First-principles data

Compound	Case	Theory	Remark	Result
t-HfO2 (001) slab in vacuum (P42/nmc, 4 cation layers)	indexed on a 3.6 × 3.6 × 5.2 Å cell, bare	r2SCAN+rVV10	not checked against measurements; it may have no barrier to the lower form; only metastable; the k-mesh can miss a band edge	two-surface average ionization energy (IE) 7.68 eV; mean electron affinity of the two faces 3.45 eV; calculated bandgap (counting any surface states) 4.24 eV
a free-standing (111) film of 5 cation layers cut from monoclinic (P21/c) Hf0.5Zr0.5O2	Hf and Zr in alternate planes, with 1 HF taken up on each face per 49 Å² cell	r2SCAN+rVV10	the same calculation in HSE06 missed its lab check; sensitive to the arrangement of H; the k-mesh can miss a band edge	ionization energy from the bulk VBM averaged over both surfaces 7.69 eV
free-standing (101)-oriented anatase TiO2 film (I41/amd, 4 cation layers thick)	2×1 cell, with 2 NH3 taken up on each face per 39 Å² cell	one-shot HSE06 on r2SCAN+rVV10 orbitals and geometries	this method missed its lab check; sensitive to the arrangement of H; the k-mesh can miss a band edge	ionization energy from the bulk VBM averaged over both surfaces 5.43 eV
a free-standing (101) film of 4 cation layers cut from polar orthorhombic (Pca21) ZrO2	polar axis c, with 3 H2O taken up on each face and 1 × (H⁺ taken off on the positive face and H⁺ added on the negative face) per 37 Å² cell	HSE06 on r2SCAN+rVV10 geometries	this method missed its lab check; sensitive to the arrangement of H; the k-mesh can miss a band edge	ionisation potential from the bulk valence band maximum at the positively polarised face 6.27 eV; bulk-referenced ionization potential of the negatively polarized surface 6.60 eV
vacuum-separated HfO2 (001) slab containing 6 cation planes and constructed from the non-centrosymmetric orthorhombic structure (space group Pca2_1)	polar axis c, 1×2 cell, with 2 × (OH⁻ added on the positive face and H⁺ added on the negative face), doped with 2 La for Hf and 1 O vacancy per 52 Å² cell, dopants in the outermost cation layer at the polarization's negative face	one-shot HSE06 on r2SCAN+rVV10 orbitals and geometries	not checked against measurements; includes a lasting rearrangement of the host; sensitive to the arrangement of H; the k-mesh can miss a band edge	ionisation energy of the positively polarised face 7.42 eV; IP on the negative side of the polarization 5.91 eV; electron affinity of the positive polar surface 2.33 eV; electron affinity E_vac − EC on the side with negative bound polarization charge 0.82 eV; calculated bandgap (counting any surface states) 5.09 eV